DFT results

The reaction O-H* + MoF6 → O-MoF5* + HF at a full inhibitor layer of ethanol (bound by EtOH + OH* → C2H5O* + H2O; 3.4 per nm²), less one molecule per cell, on amorphous SiO2 with 4.1 OH per nm² (1.45 nm² cell) was studied in r²SCAN+rVV10 (remark: one patch of a glass that a learned potential made; the slab has a lower form), where its reacting H-F distance at the transition state equals 1.29 Å, its reacting Mo-O distance at the transition state equals 2.01 Å, its reacting O-H distance at the transition state (shortest of 3) equals 1.03 Å, its reacting O-H distance at the transition state (longest of 3) equals 1.46 Å and its reacting Mo-F distance at the transition state equals 2.08 Å.
The reaction O-H* + MoF6 → O-MoF5* + HF at a full inhibitor layer of (dimethylamino)trimethylsilane (bound by SiMe3(NMe2) + H* → SiC3H9* + C2H7N; 2.7 per nm²), less one molecule per cell, on amorphous Al2O3 with 7.2 OH per nm² (1.11 nm² cell) was studied in r²SCAN+rVV10 (remark: one patch of a glass that a learned potential made; the slab has a lower form), where its reacting H-F distance at the transition state equals 1.14 Å, its reacting Mo-O distance at the transition state equals 1.91 Å, its reacting O-H distance at the transition state equals 1.22 Å and its reacting Mo-F distance at the transition state equals 2.18 Å.
The reaction [C6H5N]H* + WF6 → [C6H5N]WF5* + HF at a full inhibitor layer of aniline (bound by aniline → C6H6N* + ½ H2; 4.5 per nm²), less one molecule per cell, on clean TiN(100) (1.78 nm² cell) was studied in r²SCAN+rVV10, where its reacting H-F distance at the transition state equals 1.01 Å, its reacting W-N distance at the transition state equals 1.99 Å, its reacting N-H distance at the transition state equals 1.51 Å and its reacting W-F distance at the transition state equals 2.48 Å.